First-principles data

Q: What does r²SCAN give for Bi3S4 (P2_1/m)?
A: The cell volume per atom is 27.9 Å^3/atom.

Q: What does PBEsol give for Sn2Sb12P7 (P-3)?
A: The cell volume per atom is 24.3 Å^3/atom.

Q: What does HSE06 give for ZrNBr (Pmmn)?
A: The calculated band gap Eg is 2.88 eV.

Task: estimate the r²SCAN result for NdTaO4 (C2/c).
Answer: ΔEf -3.50 eV/atom

Task: estimate the r²SCAN+rVV10 result for Ga2SnSiS6 (P1).
Answer: bulk modulus 28 GPa

Task: estimate the HSE06+D3 result for BiSI (Pnma).
Answer: net magnetic moment μ 0.00 μB/atom

Q: What does r²SCAN give for CoRh2Zn (Fm-3m)?
A: The ΔEf is -0.21 eV/atom.

Task: estimate the HSE06 with spin-orbit coupling result for Rb2Zn3Te2Se2 (C2).
Answer: Rashba parameter at the valence band maximum (HSE06) 0.20 eV Å, overall single-axis fraction of the CBM spin texture (HSE06) 98 %, difference between the minimum direct gap and the fundamental gap (HSE06+SOC) 0.00 eV, overall uniaxial spin fraction at the valence band maximum in HSE06 96 % and valley splitting Δv of the valence band edge at the HSE06 level 0.000 meV